We ran DFT-r2SCAN on the Mössbauer hyperfine parameters of 99Ru in Ca2YbRuO6 (space group P21/c) and found that its ruthenium isomer shift referenced to metallic ruthenium is 0.07 mm/s, its Ru Mössbauer quadrupole coupling constant e²qQ is -0.10 mm/s, its electric field gradient (EFG) Vzz at ruthenium nuclei is -1.23 ×10²¹ V/m² and its (Vxx − Vyy)/Vzz at the Ru site is 0.57.
When Bi2ZnF8 (space group C2/m) is calculated with DFT-r2SCAN, the electron effective mass in a direction tilted 13 degrees from the c axis is 0.62 m₀, the electron effective mass at 13° from the normal to the bc plane is 2.5 m₀ and the me* along b is 3.3 m₀.
When Cu2AuZn3 (space group Cmmm) is calculated with DFT-r2SCAN, the ⟨V_Bader⟩(Cu) is 12.7 Å^3, the ⟨V_Bader⟩(Au) is 19.7 Å^3 and the ⟨V_Bader⟩(Zn) is 12.1 Å^3.
We ran DFT-r2SCAN on Sc12In3Al (space group P4/mmm) and found that its Sc 3d orbital occupancy per atom is 1.8, its centroid of the occupied Sc 3d PDOS (EF = 0) is -1.06 eV, its In 5s orbital occupancy per atom is 1.2, its centroid of the occupied In 5s PDOS (EF = 0) is -5.90 eV, its In 5p orbital occupancy per atom is 2.9 and its centroid of the occupied In 5p PDOS (EF = 0) is -1.92 eV.